Calculations on the (10-10) facet of tantalum molybdenum nitride TaMoN₂ in P-3m1 (7.5 Å thick film) with WC (remark: doubtful: it includes the strain energy of another functional's geometry) yield a surface energy per unit area of 2.33 J/m2. Calculations on Pb substituting for P (site 1 of 4) in 2-MnP4 in P-1 (1 in 24) with GGA-PBE yield a net μ_spin per cell of 0.922 Bohr magnetons and a largest on-site spin moment of 0.247 Bohr magnetons. With GGA-PBEsol, we obtain for the Ti-Al compound Ti₅Al in P-62m (remark: doubtful: it includes the strain energy of another functional's geometry) a mixing energy relative to Ti and Al in the P63/mmc structure of -162.5 meV atom⁻¹. With DFT-LDA, we obtain for a freestanding sheet of Bi₃SbTe₆ in Pm (3 ML) a computed band gap of 0.34 eV. With GGA-PBEsol, we obtain for Ta₂Nb₂AsP₃ in C2 a D(E) averaged from about 0.4 eV below to about 0.4 eV above EF of 0.217 states/eV per atom. Calculations on the iron antimonide FeSb in P6₃/mmc with GGA-PBE (remark: doubtful) yield a total magnetic moment per atom of 0.74 μB/atom. Calculations on the (110) facet of Fe-Co compound Fe₄Co in I4/m (4.5 Å thick film) with GGA-PBE yield a total magnetic moment per atom of 2.64 μB/atom. Calculations on NaLi₂Ga₃S₃Se₃ in P31m with PBEsol+D3(BJ) yield an average electron effective mass of 0.41 mₑ. Calculations on O_{N} (site 2 of 6) in indium aluminum nitride InAl₂N₃ in Cm (1 out of 18) with r²SCAN yield an energy of substitution of -1.58 eV. With GGA-PBEsol, we obtain for a thin (001)-oriented layer of Co-Al compound CoAl₅ (≈13-Å-thick layer, film plane {111} in the underlying cubic frame, outermost Al exchanged for Fe) a D(E) averaged from about 0.2 eV below to about 0.2 eV above EF of 0.747 states/eV per atom, a spin polarization around the Fermi energy of -35.53 % and a largest on-site spin moment of 2.294 Bohr magnetons. Calculations on a sheet of MoSe2 with DFT-LDA yield an E_vac − E_CBM of 4.16 eV. Experimentally, CoSi2 (Fm-3m) has a work function of 4.62 eV (polycrystal). With DFT-LDA, we obtain for the (111) surface of fluorite-type CoSi2 in Fm-3m (6.1 Å film) an electron work function of 5.32 eV.